DFT results

formula	symmetry	theory	result
BaBi2O4	C2/m, monoclinic	r2SCAN+D3(BJ)	average nearest-neighbor distance around Ba (CN = 7) 2.744 Å
BaSr3Cu2O6	C2	DFT-r2SCAN	average nearest-neighbor distance around Ba (CN = 7) 2.671 Å; average nearest-neighbor distance around Sr (CN = 7) 2.630 Å